| formula | space group | case | functional | remark | result |
|---|---|---|---|---|---|
| Ca2MgAsP | Cmc21, orthorhombic | - | r2SCAN | signs depend on the cell's orientation | piezoelectric charge coefficient d15 1.6 pC/N; piezoelectric charge coefficient d24 -7.6 pC/N; piezoelectric charge coefficient d31 2.1 pC/N; piezoelectric charge coefficient d32 -6.1 pC/N; piezoelectric charge coefficient d33 5.1 pC/N |
| α-SrGe(PO4)2 | - | T = 300 K | r2SCAN | - | 50% quantile of the κ_L-weighted phonon frequency distribution 61 cm-1; 90% quantile of the κ_L-weighted phonon frequency distribution 300 cm-1 |
| SrCu2As2 | I4/mmm, tetragonal | - | r2SCAN | In frozen waves, with the same functional and other k-points, the mode nearest to the one at 26i cm⁻¹ lies at 42i, so that frequency is doubtful | B_0 71 GPa |
| BaSr(SeO3)2 | R-3, rhombohedral | free carriers (electrons) | HSE06+SOC | - | thermopower at 300 K for a doping level of 1e+18 cm⁻³ -722 uV/K; thermopower at 300 K for a doping level of 1e+19 cm⁻³ -524 uV/K; thermopower at 300 K for a doping level of 1e+20 cm⁻³ -326 uV/K; thermopower at 300 K for a doping level of 1e+21 cm⁻³ -132 uV/K |